Compound & Space group & Functional & Remark & Formation energy [eV/atom] & lab value \\
\hline
rhombohedral SnB$_{2}$TiO$_{6}$ & R-3 & HSE06 & - & -2.4 & - \\
Mg2SnGeN4 & Pmn21 & HSE06 & - & -0.5 & - \\
InAlSe2 & C2/c & LDA & doubtful: it includes the strain energy of another functional's geometry & -0.6 & - \\
trigonal Ga$_{2}$AlN$_{2}$As & P3m1 & r2SCAN & - & -0.5 & - \\
monoclinic MgAu$_{2}$F$_{8}$ & C2/m & r2SCAN+D3(BJ) & - & -1.9 & - \\
tetragonal TiAu$_{2}$Cu & P4/mmm & mBEEF & - & -0.4 & - \\
monoclinic Cu$_{2}$HgSiSe$_{2}$Te$_{2}$ & C2 & r2SCAN & - & -0.2 & - \\
tetragonal TiCu$_{2}$Al & P4/mmm & HSE06 & - & -0.1 & - \\
hexagonal CaNi & P6$_{3}$/mmc & LDA & doubtful: it includes the strain energy of another functional's geometry & -0.1 & - \\
tetragonal ZnFe$_{7}$N$_{2}$ & I4/mmm & HSE06 & - & 0.0 & - \\
AuCu & Pm-3m & PET-OMat-S (machine-learned potential) & - & -0.1 & AuCu (AuCu I, P4/mmm): formation enthalpy -17.9 kJ/mol (298 K) \\
monoclinic BaBiSe$_{3}$ & C2/m & HSE06 & - & -1.1 & - \\
hexagonal Y$_{2}$AgAuTe & P-6m2 & HSE06 & - & -0.9 & - \\
rhombohedral Sb$_{3}$S$_{2}$ & R-3m & r2SCAN & - & -0.1 & - \\
Cd4Hg2STe5 & P3m1 & TM & - & -0.2 & - \\
monoclinic indium antimonate & P2$_{1}$/c & HSE06 & - & -1.5 & - \\
TiNbGeC & P-6m2 & HSE06 & - & -0.8 & - \\
Mg2Sn4S5Se & Pmm2 & r2SCAN & - & -0.8 & - \\
tetragonal VPd$_{2}$Ag & P4/mmm & HSE06 & - & -0.2 & - \\
orthorhombic WVC$_{2}$ & Amm2 & r2SCAN & - & -0.2 & - \\
tetragonal Ti$_{4}$CoCu$_{3}$ & P4mm & LAK & doubtful: it includes the strain energy of another functional's geometry & 0.0 & - \\
trigonal Hf$_{2}$PtS$_{4}$Se$_{2}$ & P3m1 & optB88-vdW & doubtful: it includes the strain energy of another functional's geometry & -1.3 & - \\
monoclinic HgSnZn$_{2}$Te$_{4}$ & C2/m & r2SCAN+SOC & doubtful: it includes the strain energy of another functional's geometry & -0.2 & - \\
orthorhombic Cu$_{3}$Ag & Cmmm & r2SCAN+SOC & - & 0.1 & - \\